Simulation summary

With RPBE, we obtain for diffusion of the Ni vacancy along the coincidence interface of NiAl(110) with O-terminated α-quartz SiO2(0001) (lattices matched 15:8 by surface cells, in-plane rotation 30°, SiO<sub>2</sub> lattice strained to fit by 2.9% and 0.8%) (remark: the same calculation in r2SCAN missed its lab check; an idealized interface) an E<sub>seg</sub> relative to the same defect in bulk NiAl (negative = bound) of -1.06 eV.